La3SnSb2 (Immm), (010) surface, 9.7 Å film / r²SCAN / work function 4.03 eV
YNbSi (#129), (100) surface, 9.9 Å slab / HSE / work function 3.73 eV
Sc2SnN, (11-20) film, about 10 Å thick (on the ordered crystal's own axes) / vdW-DF3-opt2 / work function 3.41 eV
Pt3Ni5 (#123), (110) surface, 7.5 Å slab / r²SCAN (remark: doubtful) / work function 5.14 eV
Sc6Rh5Ge (#71), (001) surface, 20.5 Å slab / BEEF-vdW / work function 3.90 eV
BaRu2BP (#107), (100) surface, 8.0 Å slab / r²SCAN / work function 3.71 eV
ScGeTe (#129), (100) surface, 9.6 Å slab / GGA-PBEsol / work function 4.39 eV
WPt12 (#204), (001) surface, 11.1 Å slab / GAM / work function 5.23 eV
Ag5Cu4 (#157), (10-10) surface, 4.1 Å slab / r²SCAN / work function 4.30 eV
orthorhombic Ti3Sn, (010) surface, 10.4 Å slab / rev-vdW-DF2 / work function 4.03 eV
Pd4Si, (101)-oriented film, approximately 9 Å thick, with Pt on the outermost Pd sites / r²SCAN / work function 5.12 eV
Au2Ag3 (#43), (100) surface, 9.7 Å slab / r²SCAN / work function 4.70 eV
PtZnIn, (110)-oriented film, approximately 11 Å thick, with Al on the outermost In sites / HSE (remark: doubtful: the k-mesh, or the interpolation on it, may be too coarse) / work function 4.29 eV
Cr3Si4 (#139), (110) surface, 4.3 Å slab / GGA-PBEsol / work function 4.58 eV
NbSn2 (I4/mmm), (100) surface, 7.3 Å film / r²SCAN / work function 4.30 eV
hexagonal CoS, (10-10) surface, 14.3 Å slab / r2SCAN+rVV10 / work function 5.33 eV; vs experimental value: CoS (P63/mmc): work function = 4.21 eV (powder, UPS)